First-principles data

| Formula | System | Functional | Remark | Result |
|---|---|---|---|---|
| hydrogenated amorphous silicon (a-Si:H) containing 10% hydrogen (H12Si108 supercell) | reaction Si-H + H2S → Si-SH + H2 of one molecule with one Si-H bond, at one 1.49 Å bond picked as typical, with the attacked Si bonded to 1 H and 3 Si, and the leaving H to 1 Si, in the product | r2SCAN+rVV10 | a learned potential made the glass | Bader charge on the attacked Si atom 0.37 e; Bader charge q of the S from the incoming molecule -0.67 e |
| hydrogenated amorphous silicon carbide (a-SiC:H, 42 at.% H, Si40C44H60 cell) | reaction Si-C + CH3OH → Si-OCH3 + H-C of one molecule with one Si-C bond, at one 1.88 Å bond picked for a low transition state, with the attacked Si bonded to 4 C, and the leaving C to 4 Si at angles of 85°, 119° and 137° to the bond, before the molecule comes | r2SCAN+rVV10 | the glass is a bond-switching model | Bader charge on the attacked Si atom 2.75 e; Bader charge on the leaving C atom -2.78 e |
| amorphous HfSiO4 | reaction Si-O + NH3 → Si-NH2 + H-O of one molecule with one Si-O bond, at one 1.59 Å bond picked for a low product, with the attacked Si bonded to 4 O, and the leaving O to 1 Si and 1 Hf at an angle of 103° to the bond, before the molecule comes | r2SCAN+rVV10 | a learned potential made the glass | Bader charge on the attacked Si atom 3.23 e; Bader charge on the leaving O atom -1.45 e |
| borosilicate glass with an atomic ratio B:Si = 4:15 (modeled as Si30B8O72) | reaction Si-O + H2 → Si-H + H-O of one molecule with one Si-O bond, before reaction, molecule next to a 1.63 Å scissile bond chosen as representative, where the attacked silicon has 4 O ligands and the leaving oxygen binds 2 Si at 126° to the bond | r2SCAN+rVV10 | the glass is a bond-switching model | Bader charge on the attacked Si atom 3.26 e; Bader charge on the leaving O atom -1.63 e; net Bader charge on the reacting molecule's attacking H 0.00 e; QTAIM charge of the transferred H atom 0.00 e |
| amorphous phase of ZrSiO4 | reaction Si-O + H2 → Si-H + H-O of one molecule with one Si-O bond, single reactive Si–O bond (1.59 Å, chosen for low TS energy), attacked Si coordinated to 4 O, leaving O coordinated to 1 Si and 1 Zr, making 126° with the bond, molecule sitting beside it before reacting | r2SCAN+rVV10 | a learned potential made the glass | Bader charge on the attacked Si atom 3.23 e; Bader charge on the leaving O atom -1.49 e; net Bader charge on the reacting molecule's attacking H -0.02 e; QTAIM charge of the transferred H atom 0.03 e |
| amorphous SiO2 with one OH group to six Si (modelled as Si36O75H6) | reaction Si-OH + H2S → Si-SH + H2O of one molecule with one Si-OH bond, at one 1.61 Å bond picked for a low transition state, with the attacked Si bonded to 4 O, and the leaving O to 1 H and 1 Si at an angle of 119° to the bond, in the product | r2SCAN+rVV10 | the glass is a bond-switching model | Bader charge on the attacked Si atom 3.13 e; Bader charge q of the S from the incoming molecule -0.64 e |
| fluorosilicate glass (SiOF) with 7 atomic percent fluorine (model composition Si36F8O68) | reaction Si-O + H2S → Si-SH + H-O of one molecule with one Si-O bond, pristine network before the molecule arrives, at one representative 1.62 Å bond from the attacked Si in its SiO4 unit to the leaving O, which bridges 2 Si at 142° | r2SCAN+rVV10 | the glass is a bond-switching model | Bader charge on the attacked Si atom 3.28 e; Bader charge on the leaving O atom -1.63 e |
| amorphous phase of Hf2Si2O5N2 | reaction Si-N + HBr → Si-Br + H-N of one molecule with one Si-N bond, at one 1.75 Å bond picked for a low transition state and as typical, with the attacked Si bonded to 2 O and 2 N, and the leaving N to 3 Si at angles of 110° and 120° to the bond, at the transition state | r2SCAN+rVV10 | a learned potential made the glass; other bonds change too; the attacked bond doesn't fully break; a higher saddle may lie on the way | Bader charge on the attacked Si atom 3.15 e; Bader charge on the leaving N atom -2.17 e; Bader charge q of the Br from the incoming molecule -0.40 e; QTAIM charge of the transferred H atom 0.34 e |
| amorphous phase of La2Si2O7 | reaction Si-O + CH3OH → Si-OCH3 + H-O of one molecule with one Si-O bond, at one 1.63 Å bond picked for a low transition state and for a low product, with the attacked Si bonded to 4 O, and the leaving O to 1 Si and 2 La at angles of 100° and 130° to the bond, in the product | r2SCAN+rVV10 | a learned potential made the glass; other bonds change too | Bader charge on the attacked Si atom 3.21 e; Bader charge on the leaving O atom -1.31 e; Bader charge q of the O from the incoming molecule -1.38 e; QTAIM charge of the transferred H atom 0.61 e |
| a-SiCN:H (21 at.% H, Si46N32C26H28) | reaction Si-C + H2 → Si-H + H-C of one molecule with one Si-C bond, after the molecule has cleaved one typical 1.9 Å bond between the attacked Si center with 3 N and 1 C ligands and a leaving C connected to 1 H and 3 Si at 87, 123 and 136 degrees to that bond | r2SCAN+rVV10 | the glass is a bond-switching model | Bader charge on the attacked Si atom 2.95 e; Bader charge on the leaving C atom -1.37 e; net Bader charge on the reacting molecule's attacking H -0.69 e; QTAIM charge of the transferred H atom 0.04 e |